Calculated properties

Compound; Symmetry; System; Theory; Remark; Result
HfZrO4 (HZO); Pc, #7; C_O-Si_Hf complex, polar orthorhombic phase, Hf and Zr in alternate (001) planes, charge +1, spin 1/2, on the O site with 2 Hf and 1 Zr at a mean 2.11 Å, about C1 symmetry, nucleus: C with 1 O at 1.44 Å, 1 Si at 1.85 Å and 1 Zr at 2.45 Å, part of the defect and with the most spin; DD-PBE0 on HSE06 geometries; -; "isotropic ¹³C hyperfine coupling constant 99.0 MHz; b(¹³C) (where A∥ = a + 2b) 69.2 MHz; integrated spin magnetization in the atom's Voronoi volume 0.743 electrons"
Be on Ta's site in amorphous Ni50Ta50; -; mean over sites; RPBE on r2SCAN geometries; "not checked against measurements; a learned potential made the glass; only 2 sites gave a value; sites were chosen for an easy hop of the host's atom"; barrier to jump into a neighbouring Ta vacancy 0.43 eV
an N vacancy near the interface of SiO2 on the polar faces of GaN; -; 5.9 Å into the GaN from interface 2, the N face, (000-1), of GaN against SiO2; HISS; "one site in one model; an unsure charge correction; the same calculation in HSE06 missed its lab check"; Fermi level position above the GaN VBM where the stable charge state changes between +3 and +1 0.98 eV
free-standing 4-cation-layer (10-10) slab of hexagonal P-3m1 La2O3; -; Miller indices referred to a 3.9 × 3.9 × 6.1 Å cell, 2×1 surface cell, 2 HF adsorbed per 48 Å² cell on each surface; LDA on r2SCAN+rVV10 geometries; "not checked against measurements; sensitive to the arrangement of H"; vacuum-level difference ΔE_vac between the two sides (absolute value) 0.01 eV
unmodified aluminum (111); -; ordered monolayer of the alcohol C18H38O (R-OH → RO* + ½ H2, R = octadecyl), grafting density 3.63 molecules/nm², 1 per simulation cell; r2SCAN+rVV10 on rev-vdW-DF2 geometries; "not checked against measurements; a thicker slab binds a little more weakly"; monolayer formation energy per molecule from the uncoated substrate and the vapor (negative values favorable) -2.57 eV
β-phase Si3N4 (0001) surface with areal densities of 6.0 NH2/nm² and 6.0 NH/nm²; -; "band of the rock of CH3 bonded to N (the 3rd highest in wavenumber of 3 such; 2 modes per cell) at the reacting site after the step N-Hf(NH2)(NMe2)2* + NH3 → N-Hf(NH2)2(NMe2)* + HNMe2 (earlier: Hf(NMe2)4 binds at N-H and loses NMe2 as HNMe2, then NH3 replaces the grafted group's NMe2 with NH2, releasing HNMe2), lateral cell size 1.5 nm²"; DFT (PBEsol); "such values missed their lab check in r2SCAN+rVV10; another conformer than in r2SCAN+rVV10; the product may have lower forms"; intensity-weighted harmonic frequency ΣI_iω_i/ΣI_i 1041 cm-1
Mo5 cluster adsorbed on the clean (001) surface of monoclinic WO3; -; lowest total energy among the structures sampled, no cluster-surface reaction; r2SCAN+rVV10; this method missed its lab check; "energy per atom relative to the bulk metal 1.73 eV; cluster binding energy per atom with respect to atoms in vacuum (> 0 if bound) 4.26 eV"
elementary step CH3CH2I* → CH2CH2I* + H* on I-covered Rh(111) with 5.0 preadsorbed I atoms per nm²; -; simulation cell of 1.01 nm² in the surface plane; rev-vdW-DF2; -; "d(C–H) at the transition state for the bond being cleaved 1.57 Å; magnitude of the TS imaginary frequency with the slab atoms held fixed 841 cm-1; Q_ads^TS (Bader, net) 0.06 e; ΔZPE‡ (forward) -0.17 eV"
diamond cubic silicon; Fd-3m, #227; Te_Si-F_i complex, charge 0, spin 1/2, about C3v symmetry, nucleus: Te with 4 Si at 2.61 to 2.90 Å, part of the defect, 2.61 Å from the atom with the most spin; DD-PBE0 on HSE06 geometries; "the cell is far too small for this state; sensitive to the k-mesh"; integrated spin magnetization in the atom's Voronoi volume 0.033 electrons
AuAl2 (purple plague); Fm-3m, #225; Cr diffusion via vacancies, substituting for Al, as a complex with a vacant Al site; r2SCAN meta-GGA; this method missed its lab check; activation energy of diffusion at a fixed vacancy concentration 1.07 eV
a Si dangling bond (backed by three Si) near the interface of HfO2 on Si(001); -; 0.7 Å into the Si from interface 2, the lower (001) face of Si against HfO2, total charge 0, reaction: Si• + H2S → Si-SH + H; LC-ωPBE; "one path at one site in one model; the released atom ends up bonded, not free; the reactants have a lower arrangement; not checked against measurements"; initial-state energy relative to the isolated neutral dangling bond and gas-phase H2S 0.41 eV
Ge-substituted AlN (P63mc, Al-site dopant fraction 2.78%, dopant concentration 1.3×10²¹ cm⁻³); -; neutral dopants arranged periodically, fixed undoped r2SCAN cell, without spin-orbit interaction; LAK on r2SCAN geometries; not checked against measurements; "calculated mean energy of the minority-spin Ge s level in the gap (above the valence band edge) 5.16 eV; calculated bottom of the minority-spin Ge s level in the gap (above the valence band edge) 4.83 eV; calculated top of the minority-spin Ge s level in the gap (above the valence band edge) 5.29 eV; filling of the minority-spin Ge s level in the gap 0.0 %; share on Ge of the minority-spin Ge s level in the gap 34 %"